First-principles data

With r²SCAN ΔSCF on r²SCAN+rVV10 geometries, we obtain for a C atom (in C6H16HfN2; bonded to 2 H, N and C; C-N 1.45 Å, C-C 1.52 Å) of the adsorbed product of the step O-H* + O-Hf(NEtMe)3* → (O)2Hf(NEtMe)2* + HNEtMe (earlier: Hf(NEtMe)4 binds at O-H and loses NEtMe as HNEtMe) on (0001)-oriented α-Al<sub>2</sub>O<sub>3</sub> with its surface hydroxylated to 15.3 bridging OH per nm² (adsorbate coverage of 0.73 per nm²) (remark: its lab check passed, but had no case like this; the product may have lower forms) a C 1s BE (vs. E<sub>vac</sub> of the adsorbate-free surface, one-point calibration to experiment) of 289.67 eV.
With PBEsol ΔSCF on r²SCAN+rVV10 geometries, we obtain for a C atom (bonded to 3 H and Al; one of 2 alike) of intact adsorbed AlMe2(OiPr) on Ru(0001), with a quarter layer of O in hcp hollows (2×2) (coverage 0.99 per nm²) (remark: its lab check passed, but had no case like this) a BE(C 1s) relative to the Fermi edge with single-line experimental calibration of 282.78 eV.